First-principles data

When aluminum at the silicon position (AlSi) in beta-silicon carbide (q = -1, n_def = 1 × 10²⁰ cm⁻³, no scattering by free carriers) is calculated with HSE06 (partly with r2SCAN force constants) + T-matrix and Boltzmann transport (remark: the same calculation in r2SCAN missed its lab check on dopants that give free carriers; the defect's scattering is probably a little low), the phonon heat conductivity at a temperature of 200 K is 816 W/m-K, the phonon heat conductivity at a temperature of 400 K is 323 W/m-K and the phonon heat conductivity at a temperature of 600 K is 203 W/m-K.